Computed values

[DFT-HSE06] wurtzite zinc monoxide [P63mc, no. 186], Sn_Zn–V_Zn, ground-state configuration in each charge state (remark: not checked against measurements): CTL (+2/+1) referenced to the valence band edge, cell volume changed hydrostatically by +1.5% = 0.135 eV, thermodynamic transition level ε(+2/+1) relative to the valence band maximum under -2% biaxial strain in the (001) plane = 0.145 eV, thermodynamic transition level ε(+2/+1) relative to the valence band maximum under +2% biaxial strain in the (001) plane = 0.225 eV, (+2/+1) charge transition level above the VBM at -1% strain under uniaxial stress along [100], most favorable defect orientation = 0.089 eV, (+2/+1) charge transition level above the VBM at +1% strain under uniaxial stress along [100], most favorable defect orientation = 0.099 eV
[DFT-HSE06] monoclinic zirconium(IV) oxide, C_O–Y_Zr, ground-state configuration in each charge state (remark: the supercell may bias an open shell's anisotropy; a charge isn't stable at this strain; not checked against measurements): CTL (+2/0) referenced to the valence band edge, cell volume changed hydrostatically by +1.5% = 3.186 eV